compound  space group  theory  near-Fermi-level density of states (DOS, window half-width ≈ 0.4 eV) [states/eV per atom]
Ga2Ni4TiSc  P-6m2, #187  r²SCAN  0.650